{"formula": "RuNaF6", "sg": "#148", "xc": "r²SCAN+rVV10", "calculated energy gap [eV]": 2.0}
{"formula": "PdCo4Fe", "sg": "#156", "case": "on the lattice of FeCo4Ni", "xc": "HSE", "electronic DOS in a window of about ±0.2 eV centered on the Fermi energy [states/eV per atom]": 0.471, "spin polarisation near the Fermi level [%]": -51.86, "max. atomic spin moment ms [Bohr magnetons]": 3.105}
{"formula": "Ga2Zn2Y", "sg": "#139", "xc": "HSE", "remark": "without LO-TO splitting", "ω_max(Γ) [cm⁻¹]": 259}
{"formula": "AlGaInP3", "sg": "#156", "case": "+1% biaxial strain in the (0001) plane", "xc": "PET-OMAD-S (machine-learned potential)", "E_strained − E_unstrained [meV atom⁻¹]": 2.057, "⟨σ∥⟩ (tension positive) [GPa]": 1.506}
{"formula": "SnMgPbSe3", "sg": "#44", "xc": "revTPSS", "remark": "doubtful", "orientationally averaged effective hole mass (harmonic average) [m_e]": 0.191}
{"formula": "Al2GaZn2", "sg": "#164", "xc": "HSE", "lowest zone-center optical phonon frequency (negative if imaginary) [cm⁻¹]": 87.25}
{"formula": "AlCa3N3", "sg": "#123", "case": "+2% uniaxial strain along [001]", "xc": "r²SCAN", "atomic volume [Å^3/atom]": 16}
{"formula": "Cd2ZnS3", "sg": "#164", "xc": "r²SCAN+D3(BJ)-ATM", "remark": "doubtful", "εs": 47}
{"formula": "Mo3TeS2Se3", "sg": "#8", "xc": "GW (G0W0@HSE06)", "calculated energy gap [eV]": 1.3}
{"formula": "Al2Mg2Te4Se", "sg": "#164", "case": "+1% uniaxial strain along [1-100]", "xc": "r²SCAN+rVV10", "E_strained − E_unstrained [meV atom⁻¹]": 0.565, "uniaxial normal stress (compression negative) [GPa]": 0.637}
{"formula": "NbTiGe", "sg": "#25", "xc": "SevenNet-0 (machine-learned potential)", "lowest zone-center optical phonon frequency (negative if imaginary) [cm⁻¹]": 107.5}
{"formula": "TlLi2AsBr6", "sg": "#148", "xc": "GGA-PBEsol", "bulk modulus B [GPa]": 16}
{"formula": "PtHfGe", "sg": "#189", "xc": "LDA", "remark": "doubtful: it includes the strain energy of another functional's geometry", "E_f [eV per atom]": -0.9}
{"formula": "HgMg3S2Se2", "sg": "#160", "xc": "HSE", "calculated energy gap [eV]": 2.1}
{"formula": "Ni5Zr", "sg": "#65", "xc": "r²SCAN", "atomic volume [Å^3/atom]": 12}
{"formula": "ZrPS", "sg": "#129", "xc": "MACE-MPA-0 (machine-learned potential)", "E_f [eV per atom]": -1.3}